{"formula": "gaseous PbF2", "case": "name: lead difluoride", "xc": "binary-encounter-Bethe (BEB) theory on G0W0 levels//ωB97X-D3(BJ)", "remark": "not checked against measurements; too low, as an outer core shell is left out", "electron-impact ionisation rate coefficient for Maxwellian electrons at kT = 2 eV [m³/s]": 6.5e-17, "electron-impact ionisation rate coefficient for Maxwellian electrons at kT = 3 eV [m³/s]": 7.4e-16, "electron-impact ionisation rate coefficient for Maxwellian electrons at kT = 5 eV [m³/s]": 6e-15, "electron-impact ionisation rate coefficient for Maxwellian electrons at kT = 10 eV [m³/s]": 3.6e-14}